TASK gives TlCsTe(112̄0) surface [P3m1, trigonal] (7.5 Å thick film) an ionization potential (IP) of 3.2 eV.